Formula; Space group; Theory; Result
monoclinic MnFe2(PO4)3; C2/c; r2SCAN+U; "m_e* (DOS) 7.8 mₑ; N_c at 300 K 5.4e+20 per cm³; gap to the next-higher conduction band in the same spin channel 0.01 eV; energy of the opposite-spin conduction band minimum above the CBM 1.71 eV; effective hole mass 4.6 mₑ; hole DOS effective mass 2.6 mₑ"
Li6Sr3Ta2O11; Pmma; r2SCAN meta-GGA; "m_e* (DOS) 1.3 mₑ; N_c at 300 K 3.7e+19 per cm³; ΔE to next CB 0.09 eV; effective hole mass 3.0 mₑ; hole DOS effective mass 3.9 mₑ; effective density of states in the valence band at 300 K 1.9e+20 per cm³"
monoclinic NaTcF5; C2/c; r2SCAN meta-GGA; "m_e* (DOS) 7.4 mₑ; N_c at 300 K 5.1e+20 per cm³; gap to the next-higher conduction band in the same spin channel 0.39 eV; effective hole mass 22 mₑ; hole DOS effective mass 17 mₑ; effective density of states in the valence band at 300 K 1.8e+21 per cm³"
SrRh(PO4)2; C2/m; r2SCAN meta-GGA; "m_e* (DOS) 12 mₑ; N_c at 300 K 1e+21 per cm³; gap to the next-higher conduction band in the same spin channel 1.82 eV; effective hole mass 5.1 mₑ; hole DOS effective mass 10 mₑ; effective density of states in the valence band at 300 K 8e+20 per cm³"
hexagonal W3MoTe6Se2; P-6m2; r2SCAN+rVV10; "m_e* (DOS) 1.2 mₑ; N_c at 300 K 3.3e+19 per cm³; ΔE to next CB 1.16 eV; effective hole mass 0.74 mₑ; hole DOS effective mass 1.1 mₑ; effective density of states in the valence band at 300 K 3.1e+19 per cm³"
Cs3YF6; P21/c; r2SCAN meta-GGA; "m_e* (DOS) 0.49 mₑ; N_c at 300 K 8.6e+18 per cm³; ΔE to next CB 1.20 eV; effective hole mass 20 mₑ; hole DOS effective mass 22 mₑ; effective density of states in the valence band at 300 K 2.6e+21 per cm³"
triclinic CuC4N10H10Br2; P-1; r2SCAN+rVV10; "m_e* (DOS) 9.5 mₑ; N_c at 300 K 7.4e+20 per cm³; gap to the next-higher conduction band in the same spin channel 2.03 eV; energy of the opposite-spin conduction band minimum above the CBM 2.08 eV; effective hole mass 9.8 mₑ; hole DOS effective mass 8.9 mₑ"
MgCr2S4; Fd-3m; r2SCAN meta-GGA; "m_e* (DOS) 1.8 mₑ; N_c at 300 K 6e+19 per cm³; gap to the next-higher conduction band in the same spin channel 0.00 eV; energy of the opposite-spin conduction band minimum above the CBM 0.19 eV; effective hole mass 3.7 mₑ; hole DOS effective mass 10 mₑ"